We ran r²SCAN+rVV10 on W2TeSe2S (P3m1, no. 156) and found that its energy above hull is 54 meV/atom, its cohesive energy is 5.14 eV/atom, its density is 8.99 g/cm³ and its formation energy with spin-orbit coupling is -0.485 eV/atom.